{"compound": "Ga2SeS", "space_group": "P-6m2", "system": "-1.5% biaxial strain in the (0001) plane", "method": "PBE+D3(BJ)", "relative change in the (0001) interplanar spacing [%]": 0.872}
{"compound": "MoSeTe", "space_group": "P3m1, no. 156", "system": "(0001)-plane biaxial strain: +0.75%", "method": "PBE+D3(BJ)", "relative change in the (0001) interplanar spacing [%]": -0.319}
{"compound": "GeSi7", "space_group": "R3m, no. 160", "system": "(0001)-plane biaxial strain: -0.75%", "method": "PBEsol", "relative change in the (0001) interplanar spacing [%]": 0.344}
{"compound": "W2Mo2S5Se3", "space_group": "P3m1, no. 156", "system": "(0001)-plane biaxial strain: -3%", "method": "PBE+D3(BJ)", "relative change in the (0001) interplanar spacing [%]": 1.090}
{"compound": "Pt3Pd3GeSi2", "space_group": "P-62m, no. 189", "system": "(0001)-plane biaxial strain: +3.6%", "method": "r2SCAN", "relative change in the (0001) interplanar spacing [%]": -5.819}
{"compound": "LiMgZnMn3O8", "space_group": "R3m, no. 160", "system": "(0001)-plane biaxial strain: -0.75%", "method": "PBEsol", "relative change in the (0001) interplanar spacing [%]": 0.536}
{"compound": "TiSn3S4Se4", "space_group": "P3m1, no. 156", "system": "(0001)-plane biaxial strain: +1.5%", "method": "PBE+D3(BJ)", "relative change in the (0001) interplanar spacing [%]": -1.244}
{"compound": "1T-PtS2", "system": "(0001)-plane biaxial strain: -2.4%", "method": "rev-vdW-DF2", "relative change in the (0001) interplanar spacing [%]": 5.801}
{"compound": "TaSiC2", "space_group": "P3m1, no. 156", "system": "(0001)-plane biaxial strain: +2%", "method": "PBEsol", "relative change in the (0001) interplanar spacing [%]": -1.542}
{"compound": "nitratine (NaNO3)", "space_group": "R-3c, no. 167", "system": "(0001)-plane biaxial strain: +1.2%", "method": "PBEsol", "relative change in the (0001) interplanar spacing [%]": -1.355}
{"compound": "Ge3Bi2Te6", "space_group": "R3m, no. 160", "system": "(0001)-plane biaxial strain: +1%", "method": "r2SCAN+rVV10", "relative change in the (0001) interplanar spacing [%]": -1.148}
{"compound": "V4InC3", "space_group": "P6_3/mmc, no. 194", "system": "(0001)-plane biaxial strain: +3%", "method": "PBE", "relative change in the (0001) interplanar spacing [%]": -1.909}
{"compound": "NiMn", "space_group": "R-3m, no. 166", "system": "(0001)-plane biaxial strain: -1.5%", "method": "LDA", "relative change in the (0001) interplanar spacing [%]": 0.820}
{"compound": "CaAgGaSb2", "space_group": "P3m1, no. 156", "system": "(0001)-plane biaxial strain: -1%", "method": "PBEsol", "relative change in the (0001) interplanar spacing [%]": 0.877}
{"compound": "SnWS3Se", "space_group": "P3m1, no. 156", "system": "(0001)-plane biaxial strain: -1%", "method": "r2SCAN+D3(BJ)", "relative change in the (0001) interplanar spacing [%]": 0.366}
{"compound": "Ge3Si", "space_group": "P3m1, no. 156", "system": "(0001)-plane biaxial strain: -2.25%", "method": "PBEsol", "relative change in the (0001) interplanar spacing [%]": 0.858}